Simulation summary

## Rb2NaGaF6 [Fm-3m]
TASK results
calculated direct–fundamental bandgap difference (TASK): 0.00 eV

## tetragonal CaAlAcO4 [I4mm]
TASK results
calculated direct–fundamental bandgap difference (TASK): 0.55 eV

## orthorhombic LiSi4C2N3 [C2221]
TASK results
calculated direct–fundamental bandgap difference (TASK): 0.16 eV

## triclinic Pd2Se3Cl [P-1]
TASK results
calculated direct–fundamental bandgap difference (TASK): 0.02 eV

## rhombohedral ordered Na0.2Li0.8F [R-3m]
TASK results
calculated direct–fundamental bandgap difference (TASK): 0.00 eV

## orthorhombic Li3BeF5 [Pmn21]
TASK results
calculated direct–fundamental bandgap difference (TASK): 0.02 eV

## monoclinic YHfF7 [P21]
TASK results
calculated direct–fundamental bandgap difference (TASK): 0.00 eV

## tetragonal SrAl2ThO6 [I4/mmm]
TASK results
calculated direct–fundamental bandgap difference (TASK): 0.00 eV